* gaseous IrCl3: ωB97M(2)//PBE0-D3(BJ) energy of the singlet relative to the triplet 11.2 kJ/mol
* Pt (Fm-3m), interstitial O at the 1/2⟨110⟩ 60° dislocation, Burgers vector 1/2⟨110⟩, line along ⟨110⟩, glide plane (111), one defect per 8.3 Å of line: RPBE on PBEsol geometries (remark: the same calculation in r2SCAN missed its lab check in other metals) binding energy to the dislocation (positive = attractive) 1.11 eV
* a-Ga2O3, O atom (bonded to 3 Ga; 2.09 Å from the defect) at an O vacancy (charge +2; the missing O was bonded to 3 Ga; nearest metals Ga at 1.4 Å, Ga at 2.0 Å, Ga at 2.3 Å, Ga at 2.7 Å and Ga at 3.3 Å): HSE06 on r2SCAN geometries (remark: such values missed their lab check; a learned potential made the glass) oxygen-17 quadrupolar coupling C_Q 5.89 MHz
* amorphous Ta2O5 surface at a coverage of 4.7 OH per nm², C atom (in C3H7AlO; bonded to 3 H and C; 0.7 Å above the adsorbate-free surface's top heavy atom) of the adsorbed product of the step O-H* + O-AlMe(OiPr)* → (O)2Al(OiPr)* + CH4 (earlier: AlMe2(OiPr) monomer binds at O-H and loses Me as CH4), surface concentration Γ = 0.79 nm⁻²: r2SCAN ΔSCF on r2SCAN+rVV10 geometries (remark: its lab check passed, but had no case like this; one small patch, and a learned potential made the glass; the surface is metastable, as it has a lower form; the product may have lower forms) EB(C 1s) (adsorbate-free surface E_vac = 0, calibrated to one experimental line) 289.25 eV
* an antiparallel bilayer of GaSe-type AlSe on ZrS2 in AbC BaaB stacking, sites lettered from the bottom, anions in capitals, strained to a common lattice: rev-vdW-DF2 with spin-orbit coupling (remark: not checked against measurements) calculated bandgap energy 0.63 eV
* reaction Rh(acac)(cod)* → Rh(CH3C(O)CHC(CH2)O)(cod)* + H* on Rh(211) precovered with 5.6 Al per nm², 1.78 nm² cell, acac: acetylacetonate, cod: 1,5-cyclooctadiene: rev-vdW-DF2 breaking C-H bond distance at the TS 1.47 Å, modulus of the imaginary harmonic frequency of the transition structure on a rigid slab 821 cm⁻¹, Bader charge on the adsorbate in the transition state (net) -1.72 e, ZPVE correction to the forward barrier height -0.16 eV
* P-for-Si substitution at the (101) twin boundary of MnP-structure NiSi, 1.98 solutes per nm² of boundary: LAK + Landauer transport (remark: the same calculation in r2SCAN missed its lab check on pure metals' clean boundaries; a lower structure may exist; may not be converged) RA_doped − RA_clean -0.090 fΩ m², specific resistance 1.67 fΩ m², mean electron reflectivity 50.8 %, Landauer conductance per unit cross-sectional area 0.3046 ×10¹⁵ S/m²
* cubic diamond (C), Be at a substitutional site next to a H interstitial, M_tot = 1 μ_B at q = 0, M_tot = 0 μ_B at q = -1: HISS (remark: such barriers missed their lab check, and real ones can be far lower) Marcus-theory energy barrier to hole capture, initial charge -1 0.24 eV
* clean (10-10)-oriented GaN surface, surface N atom (bonded to H and 3 Ga; level with the adsorbate-free surface's top heavy atom) beside reacted H2O (split into OH (on Ga) and H (on N)), surface concentration Γ = 1.01 nm⁻²: HSE06 ΔSCF on r2SCAN+rVV10 geometries (remark: its lab check passed, but had no case like this; other products may be lower) EB(N 1s) (adsorbate-free surface E_vac = 0, calibrated to one experimental line) 402.69 eV, N 1s core-level shift with respect to the substrate line 0.90 eV
* gas-phase MoF6 + GeH3 abstraction product complex before separation into MoF5 and GeH3F, total electron spin 1/2: PBE0-D3(BJ)//ωB97X-D3(BJ) (remark: not checked against measurements) relative enthalpy at 298 K (vs. separated reactants) -223.4 kJ/mol
* ordered Mg0.75Cd0.25Te (P-43m), Gd substituting for Cd, chemically ordered alloy: DD-RSH-CAM (remark: a lower state may be missing; a charge may not be stable; this method missed its lab check on levels) zero-phonon line for hole capture in charge state 0 3.13 eV, relaxation energy E_rel (hole capture, initial charge 0) 0.76 eV, mean phonon energy ħω for hole capture at q = 0 19 meV, HR factor S, lower limit (h⁺ capture, charge state 0) 39.8, classical hole capture barrier (q = 0) 1.83 eV, peak photon energy emitted if hole capture by the 0 charge state is radiative 2.36 eV
* indium gallium oxide (amorphous, 1 In per 5 Ga), O atom (bonded to 3 Ga at 1.85 to 1.87 Å), defect-free, melt-quenched sample 4: DFT-r2SCAN (remark: such values missed their lab check; a learned potential made the glass) oxygen-17 quadrupolar coupling C_Q 4.98 MHz, quadrupolar asymmetry parameter ηQ 0.22
* amorphous InGaZnO_x (In/Ga/Zn molar ratio 1/1/2), Zn atom (bonded to 4 O at 1.92 to 2.05 Å), defect-free, melt-quenched sample 8: HSE06 on r2SCAN geometries (remark: such values missed their lab check; a learned potential made the glass) ⁶⁷Zn quadrupolar coupling constant C_Q -24.9 MHz
* cubic perovskite SrTiO3, Ag substituting for Ti: DD-RSH-CAM nearest-neighbour Ag–O distance, charge state +1 1.95 Å, distance of the Ag atom from the lattice site, charge +1 0.00 Å, nearest-neighbour Ag–O distance, charge state -1 2.07 Å, distance of the Ag atom from the lattice site, charge -1 0.00 Å, nearest-neighbour Ag–O distance, charge state -2 2.10 Å, distance of the Ag atom from the lattice site, charge -2 0.00 Å
* hafnon (HfSiO4), Ni substituting for Hf, chemical potentials referenced to the elemental phases: DFT-HSE06 (remark: a hybrid suits this metal reservoir poorly; not checked against measurements) formation energy with the Fermi level at midgap 7.93 eV, most stable charge state with the Fermi level at midgap -2 e, formation energy (charge +2, Fermi level at VBM) 11.53 eV, formation energy (charge +1, Fermi level at VBM) 11.54 eV, formation energy (charge -1, Fermi level at VBM) 13.55 eV, formation energy (charge -2, Fermi level at VBM) 15.18 eV
* Sn diffusion along the coincident-site Cu(111)/TaN(0001) heterointerface (N-terminated, WC-type TaN), 4:3 coincidence cell, rotation angle 30°, TaN strained by -0.6% and -0.6%: DFT-PBEsol (remark: the same calculation in r2SCAN missed its lab check; an idealized interface) energy barrier for migration along [-101] of the pair formed by Sn on a Cu site and a Cu vacancy 1.01 eV, energy barrier for migration along [1-21] of the pair formed by Sn on a Cu site and a Cu vacancy 1.01 eV
* amorphous InGaZnO_x (In/Ga/Zn molar ratio 3/2/1), O atom (neighbours Ga at 1.91 Å (which has 5 O), In at 2.06 Å (6 O), In at 2.18 Å (6 O), In at 2.32 Å (6 O); 2.36 Å from the defect) at an O vacancy (charge +2; the missing O was bonded to 3 In and 1 Zn; nearest metals In at 2.3 Å, In at 2.3 Å, Zn at 2.5 Å, In at 2.5 Å and Ga at 3.4 Å), 1 eV smearing, energy calibration from the experimental ZnO peak position: LAK with a full core hole on r2SCAN geometries (remark: not checked against measurements; a learned potential made the glass; includes a lasting rearrangement of the glass) absolute height of the 1st of 3 peaks in the oxygen K-edge absorption spectrum 1.20 Mb, σ_peak (O K-edge, 2nd of 3 peaks) 0.78 Mb, O K-edge absorption cross section at the 3rd of 3 peaks 0.55 Mb
* baddeleyite-type HfO2, C substituting for O next to Nb substituting for Hf, charge +2, spin 1/2, on the O site with 3 Hf at a mean 2.08 Å, about C1 symmetry, nucleus: Nb with 6 O at 1.99 to 2.19 Å and 1 C at 2.02 Å, part of the defect, 2.02 Å from the atom with the most spin: DD-PBE0 on HSE06 geometries (remark: transition-metal guests' couplings missed their lab check; much of the isotropic part may be the PAW potential's error; the PAW potential put a test molecule's isotropic part far off; the orbital term is left out, and may be large) A_iso(⁹³Nb) 13.7 MHz
* ZnS (F-43m), sulfur on the zinc site at the undissociated screw dislocation, Burgers vector 1/2⟨110⟩, line along ⟨110⟩, core structure: shuffle set, in the middle of a six-membered ring, one defect per 15.2 Å of line: HSE06 on r2SCAN geometries (remark: not checked against measurements) charge transition level ε(+1/0) in the bulk, relative to the VBM 0.70 eV, charge transition level ε(0/-1) in the bulk, relative to the VBM 1.96 eV, charge transition level ε(-1/-2) in the bulk, relative to the VBM 2.26 eV
* InAlP2 (P-4m2) with Mg on 6.25% of the Al sites (6.8×10²⁰ cm⁻³), ordered alloy, periodic array of neutral dopants, at the undoped r2SCAN lattice, no spin-orbit coupling: LAK on r2SCAN geometries (remark: the same calculation in HSE06 missed its lab check) hole Drude effective mass 0.724 m0, bare plasma energy 1.14 eV
* AlN, Sc substituting for Al next to a vacant Al site, charge 0, spin 3/2, about Cs symmetry, nucleus: Sc with 4 N at 2.00 to 2.11 Å, part of the defect, 4.44 Å from the atom with the most spin: r2SCAN on HSE06 geometries site spin magnetisation (Voronoi-cell integration) -0.004 electrons
* bare amorphous Al2O3, etch step CH3F(g) → CH3 (on 1 O) + F (on 1 Al), with the surface's O-Al and O-Al formed, and O-Al parted (CH3F breaking its C-F bond), 1.11 nm² cell: HSE06-D3(BJ)//r2SCAN+rVV10 (remark: not checked against measurements; one patch of a glass that a learned potential made) E(TS) − E(adsorbed reactants) 1.43 eV, TS energy relative to isolated reactants 0.60 eV, backward barrier 2.65 eV
* In-P bond breaking by HF(aq) in InP modeled as an In(OH)2(H2O)-PH2 cluster, 2 extra explicit H2O, [etchant] = 1 M, incoming ligand coordinates to the metal first: PBE0-D3(BJ)/SMD//B3LYP-D4 (remark: this method missed its lab check; includes the metal's uptake of water; the metal may hold too few waters) complexation free energy at 25 °C (reactant complex minus separated reactants) -20.6 kJ/mol, free energy of activation for step 1 (hydrogen transfer) relative to the separate reactants at 25 °C 57.2 kJ/mol, G_rel(INT1), separated-reactant reference, intact bond and no new group other than water on the metal, 25 °C 32.6 kJ/mol, relative free energy of the second TS (reference: separated reactants), In–F bond forming as the In–O bond breaks, 25 °C 59.8 kJ/mol, Gibbs free energy change at 25 °C from the separated reactants to the second intermediate, with the bond intact and a new non-water ligand on the metal center 19.6 kJ/mol, Gibbs energy ΔG of the In–P bond-breaking transition state TS3 at 25 °C referenced to infinitely separated reactants 26.0 kJ/mol
* gaseous Rh(acac)(chd), name: (acetylacetonato)(1,3-cyclohexadiene)rhodium: G0W0@ωB97X-D3(BJ)//ωB97X-D3(BJ) (remark: not checked against measurements) ionisation energy of occupied level 19, counted from the highest, degenerate levels grouped 14.5 eV, ionisation energy of occupied level 20, counted from the highest, degenerate levels grouped 14.8 eV, ionisation energy of occupied level 21, counted from the highest, degenerate levels grouped 15.5 eV, ionisation energy of occupied level 22, counted from the highest, degenerate levels grouped 15.8 eV, ionisation energy of occupied level 23, counted from the highest, degenerate levels grouped 16.1 eV, ionisation energy of occupied level 24, counted from the highest, degenerate levels grouped 16.5 eV
* SnS2 under ZrSSe (S-Zr-Se from the bottom), AbC BaC-stacked bilayer, stacking sequence read from the bottom up, capital letters denote anions, lattice-matched by strain: DFT (LDA) (remark: not checked against measurements) relative energy ΔE (reference: AbC AcB stacking) -24.69 meV per unit cell, interlayer distance between facing atomic planes 2.775 Å, electrostatic potential of the top vacuum region relative to the bottom one -67.9 mV, interlayer shear frequency ωS in the rigid-layer model 20.3 cm⁻¹, interlayer breathing mode of rigid layers 38.8 cm⁻¹
* H-terminated Si(110) (one H per surface Si atom), ordered monolayer of the alkyne C14H26 (Si-H* + R-C≡CH → Si-CH=CHR*, R = dodecyl), Γ = 3.19 molecules nm⁻², 2/cell: optB88-vdW on rev-vdW-DF2 geometries (remark: this kind of calculation missed its lab check; such changes were mostly too negative) WF shift vs. uncoated substrate (flat-band vacuum-level step) -0.75 eV
* hexagonal La2O3 (P-3m1), C on O's site, net spin 1 μB at charge +5 and 0 μB at charge +4, in a metastable form at charge +5: DD-r2SCAN (remark: it has rearranged away from the named sites; one charge is never the lowest (negative U); an unsure charge correction; such values missed their lab check) E(q = +5, Req of q = +4) − E(q = +5, Req of q = +5) 1.36 eV, HR factor, q = +5, starting at the q = +4 geometry 44, effective phonon energy ħΩ in charge state +5, along the +5/+4 configuration coordinate 27 meV, E(q = +4, Req of q = +5) − E(q = +4, Req of q = +4) 1.69 eV, HR factor, q = +4, starting at the q = +5 geometry 46, effective phonon energy ħΩ in charge state +4, along the +5/+4 configuration coordinate 34 meV
* monoclinic (P21/c) HfO2 with Al on 6.25% of the cation sites and W on 3.12% of the cation sites, stress-free, one quasi-random Hf29Al2WO64 cell: r2SCAN+rVV10 effective coordination number around Al 5.2, mean bond distance of Al to its bonded neighbours 1.939 Å, effective coordination number around Hf 6.6, mean bond distance of Hf to its bonded neighbours 2.118 Å, effective coordination number around W 6.0, mean bond distance of W to its bonded neighbours 1.953 Å
* Ru(dmpd)2* → Ru(CH3C(CH2)CHC(CH2)CH2)(dmpd)* + H* on Ru(10-15) at 5.9 CO per nm² precoverage, 1.69 nm² cell, dmpd: 2,4-dimethylpentadienyl: harmonic transition-state theory on optB88-vdW//rev-vdW-DF2 (remark: the same calculation in rev-vdW-DF2 missed its lab check on clean surfaces' barriers; may be too fast, as any rise to the separated fragments isn't counted) lg(k_fwd/s⁻¹) at 200 °C 9.6, lg(k_fwd/s⁻¹) at 300 °C 10.2, lg(k_fwd/s⁻¹) at 400 °C 10.6
* decomposition of WOF4* to WOF3* + F* over silicon-terminated tetragonal WSi2(112) with preadsorbed chlorine (6.4 atoms/nm²), simulation cell of 1.24 nm² in the surface plane: RPBE//rev-vdW-DF2 (remark: the layer has a lower arrangement that the search missed; the surface itself rearranges; may include a further rebuilding of the surface) TS energy vs. gas-phase reactant 1.23 eV
* an antiparallel bilayer of CdI2 sliding from AbC AcB to AbC BaC stacking, sites lettered from the bottom, anions in capitals: rev-vdW-DF2 (remark: not checked against measurements) lattice constant (fixed at the monolayer value) 4.244 Å, change in the electrostatic potential rise from the vacuum below to the vacuum above -16.2 mV, switchable P_2D (half the absolute change in vertical dipole per area) 0.072 pC/m, C11 component of the monolayer's 2D stiffness tensor 27.4 N/m, C12 component of the monolayer's 2D stiffness tensor 9.0 N/m
* the reactant complex of the gas-phase oxidative addition CoCl2 + CH3OH → CoH(CH3O)Cl2, quartet: r2SCAN-D4//ωB97X-D3(BJ) (remark: not checked against measurements) relative enthalpy at 298 K (vs. separated reactants) -86.6 kJ/mol